DFT results

With DFT-r2SCAN, we obtain for Pd5HoGe (space group P4/mmm, #123) (remark: 4f moments left out) a magnetization M of 0.00 μB per atom.
Calculations on Rb6(TeO3)TeF2 (space group R3m) with DFT-r2SCAN yield a magnetization M of 0.00 μB per atom.
With DFT-r2SCAN, we obtain for YC4 (space group Cmcm) a magnetization M of 0.00 μB per atom.
Calculations on NaBr2Cl (space group P4/mmm, #123) with r²SCAN+rVV10 yield a magnetization M of 0.00 μB per atom.
With DFT-r2SCAN, we obtain for BeLaBO4 (space group I-4, #82) a magnetization M of 0.00 μB per atom.
With r²SCAN+rVV10, we obtain for Nb2BCl2 (space group P-3m1, #164) a magnetization M of 0.00 μB per atom.
Calculations on BeNi2P2 (space group P-4m2, #115) with DFT-r2SCAN yield a magnetization M of 0.00 μB per atom.
Calculations on Be4MoC3 (space group P6_3/mmc, #194) with DFT-r2SCAN yield a magnetization M of 0.00 μB per atom.